DFT results

At the DFT-r2SCAN level, baddeleyite titanium dioxide(001) (slab thickness = 7.5 Å) shows a surface energy of 0.91 J/m². In the lab, TiO2 (rutile, P42/mnm) shows a mean surface energy of 2.2 J/m² (anhydrous surface).

At the PET-OMAD-S (machine-learned potential) level, As substituting for Se (site 1 of 2) in Pt2SSe2Te in Pm (1 in 8) (remark: doubtful: it includes the strain energy of another functional's geometry) shows a substitution energy of 0.27 eV.

According to DFT-PBEsol, a (11-20) slab of HfZr intermetallic in P-6m2 (slab thickness = 9.5 Å) has a work function of 3.20 eV.

According to DFT-PBE, NiPd intermetallic in R-3m has a net magnetic moment of 0.51 μB per atom.

At the SevenNet-0 (machine-learned potential) level, CoCu intermetallic in P2/m shows a formation energy of 0.14 eV per atom.

According to DFT-r2SCAN, Cd6SeSTe4 in Cm has a volume of 32.4 Å³ per atom.

According to PET-OMAD-S (machine-learned potential), hafnium titanium silicide (HfTiSi4) in Amm2 (remark: without LO-TO splitting) has a highest zone-center phonon frequency of 446 cm⁻¹.

At the rev-vdW-DF2 level, a 2D form of tungsten molybdenum oxide (WMoO6) in Pm (1 monolayer) (remark: doubtful) shows an ionization potential of 9.00 eV.